Calculated properties

HSE06 run on O vacancy with 2 N in place of 2 O beside it near the interface of amorphous SiO2 on amorphous InGaZnO4, 6.4 Å into the amorphous InGaZnO4 from interface 1 (remark: one site in one model; a metastable level; the glass itself may hold the carrier; a nearby site is lower; a lower state of another sort isn't counted; includes a wider rearrangement of the stack; an unsure charge correction; this method missed its lab check) finished: thermodynamic transition level ε(+4/+3) relative to the valence band maximum of amorphous InGaZnO4 = 0.98 eV